Computed values

AgFeNiAl (space group #216), in the RuFeNiAl lattice by DFT (PBE) -> net magnetic moment μ 0.77 μB/atom
Ba2SrTi3O9 (space group #99), -0.8% isotropic strain within the (001) plane by PET-OMat-S (machine-learned potential) -> atomic volume 13.1 Å³/atom
CoNiGe2Si2 (space group #166), [1-100], [0001] shear strain component = +3.38% by PET-OMat-S (machine-learned potential) -> ΔE vs. the undeformed cell 2.021 meV atom⁻¹, stress in shear 1.362 GPa
C15b HfNi5, uniaxial strain ε = +1.5% along [110] by DFT (PBE) -> DOS within ~0.2 eV of EF 1.141 states/eV per atom, ΔE vs. the undeformed cell 1.955 meV atom⁻¹, σ_uniaxial (tensile > 0) 3.353 GPa